According to r2SCAN, cubic Cd₃Y in Fm3̄m has a mean Bader charge (Y) of 1.50 e and a mean Bader charge (Cd) of -0.50 e.